Computed values

HSE06 gives the point defect Zr_Sc (next to 8 Al) in orthorhombic Sc4AgAl3 [Pmmm] (1 in 16) a near-Fermi-level density of states (DOS, window half-width ≈ 0.4 eV) of 0.486 states/eV per atom.

LDA predicts that orthorhombic Ti3PN [Cmcm] has a near-Fermi-level density of states (DOS, window half-width ≈ 0.2 eV) of 0.449 states/eV per atom.

r²SCAN+rVV10 predicts that Sb substituting for Be in BeCN2 [I-42d] (1 in 12) has a net spin magnetization integrated over the cell of 1 μB and a highest spin magnetic moment among all atomic sites of 0.282 μB.

PET-MAD-S 1.6 (machine-learned potential) gives the point defect Cd_Ga (8-fold site) in orthorhombic Y2Pt4NiGa3 [C222] (1 in 9) a substitution energy E_sub of 0.85 eV.

r²SCAN+SOC gives orthorhombic Nb3MoRu [Cmcm] a volume of 16.6 Å^3/atom.

rev-vdW-DF2 predicts that monoclinic ordered W0.75Mo0.25Ge0.5Si1.5 [Pm] has a near-Fermi-level density of states (DOS, window half-width ≈ 0.4 eV) of 0.156 states/eV per atom.

r2SCAN predicts that the neutral point defect Pt_Mo (site 3 of 5) in orthorhombic ordered W0.5Mo2.5Ir2Pt [Pmm2] (48-atom cell) has a near-Fermi-level density of states (DOS, window half-width ≈ 0.4 eV) of 0.579 states/eV per atom.

BEEF-vdW gives the (10-10) facet of hexagonal Zr2TiAl3 [P63/mmc] (14.0 Å film) a work function Φ of 4.05 eV.

TASK gives the point defect Bi_Te in tetragonal MgY2Te4 [I41/amd] (1 in 16) a calculated maximum gap around the Fermi energy of 1.277 eV.

r²SCANh gives rhombohedral CsK4CuBi2 [R-3m] (remark: doubtful: it includes the strain energy of another functional's geometry) an alloy formation enthalpy from the R-3m parent compounds Cs5CuBi2 and K5CuBi2 of -7.609 meV/atom.

TM predicts that the neutral point defect Si_Ir (site 1 of 3) in tetragonal Ca2TaIr4Si3 [P-4m2] (30-atom cell, from the pure elements) (remark: doubtful: it includes the strain energy of another functional's geometry) has a formation energy of 1.75 eV.

r2SCAN predicts that tetragonal Sc5As4Se [I4/m] has an a of 8.653 Å, a c lattice constant of 5.471 Å, a density of 4.893 g/cm³, an average distance from each atom to its closest neighbor of 2.701 Å and an average nearest-neighbor distance around As (CN = 6) of 2.727 Å.

PBEsol gives the (110) surface of MgTaPt2 [P4/mmm] (6.1 Å film) a work function Φ of 4.43 eV.

PBEsol gives the (010) surface of Nb2CuSi2 [Immm] (12.9 Å film) a near-Fermi-level density of states (DOS, window half-width ≈ 0.2 eV) of 0.570 states/eV per atom.

HSE06@PBE predicts that the (010) facet of monoclinic ordered Si0.5Ge0.5 [Cm] (5.9 Å film, hydrogen-capped) has an E_vac − E_VBM of 5.07 eV.

MS1 gives tetragonal SrHf7C8 [P4/mmm] (far pair) (remark: doubtful: it includes the strain energy of another functional's geometry) a pair interaction energy (negative = attractive) of 0.276 eV.